First-principles data

Rb2LiYI6 [Fm-3m] / r²SCAN / magnetic moment: 0.00 μ_B/atom
Ba2ThO4 [Pbca] / r²SCAN / shear modulus: 33 GPa / modulus of elasticity: 90 GPa
Bi7CoSb24Se48 [P1] / r2SCAN+rVV10 (remark: the magnetic order is undecided) / magnetic moment: 0.04 μ_B/atom
Zn8Ti7GeN16 [P1] / r2SCANh / calculated E_g: 3.55 eV
AlF3 [C2/m] / r²SCAN / magnetic moment: 0.00 μ_B/atom
BiAuMo2O8 [C2/m] / r2SCAN+rVV10 / E_form: -1.68 eV/atom
Dy3Sc2S7(20-3) surface [C2/m] / r²SCAN / surface formation energy: 0.78 J/m2
Zr2MoPd [P4/mmm] / r2SCAN+rVV10 / E_form: -0.41 eV/atom
BaSn2O3 [C2/c] / HSE / calculated smallest direct band-gap energy E_g,dir: 2.22 eV / theoretical density: 5.57 g/cm3 / ΔE vs. competing phases: 65 meV per atom
AgGa3As2Te2 [P-4m2], (001) surface / r2SCAN+rVV10 (remark: may be polar) / surface formation energy: 0.96 J/m2
Ni2ZrTe3(10-1) surface [P21/m] / r2SCAN+rVV10 / surface formation energy: 0.20 J/m2
PbGeS2 [Pmc21] / HSE / calculated smallest direct band-gap energy E_g,dir: 1.81 eV / calculated band gap in the presence of spin-orbit coupling: 1.09 eV
Heusler Co2TiAl(110) surface / RPBE / hydrogen adsorption energy calculated with the RPBE functional: -0.80 eV
titanite-type CaTiGeO5 [P21/c] / HSE / calculated E_g: 4.77 eV
Mg6SiO8(211) surface [Fm-3m] / r²SCAN / surface formation energy: 2.25 J/m2
Ag2CuSbTe4(114) surface [I-42m] / r2SCAN+rVV10 / surface formation energy: 0.42 J/m2
BaV6O11 [Cmcm] / r2SCAN+U / shear modulus: 82 GPa / modulus of elasticity: 215 GPa
Ir2BeAl [Fm-3m] / r²SCAN / calculated E_g: 0.00 eV
Cu3ScO6 [P-3m1] / r²SCAN / theoretical density: 5.05 g/cm3 / ΔE vs. competing phases: 109 meV per atom / atomization energy per atom: 4.60 eV/atom
AgCuHgSiS4 [I-4] / r2SCAN+rVV10 / volume: 20.4 Å³/atom
Gd3SbO7 [Cmcm] / r²SCAN / volume: 13.7 Å³/atom
Sc3Mg2 [Cmcm] / r2SCAN+rVV10 (remark: the magnetic order is undecided) / highest magnetic moment on any atom: 0.27 Bohr magnetons / saturation magnetisation μ_0M_s: 0.01 T / magnitude of the spin polarization at the Fermi level: 10 % / energy advantage of parallel spin alignment over the best alternative arrangement: -1.7 meV per magnetic atom
Fe4Ir3(11-2) surface [C2/m] / r²SCAN / surface formation energy: 2.32 J/m2
BiZn2FeTi2(PO4)6 [R3] / r2SCAN+U / E_form: -2.41 eV/atom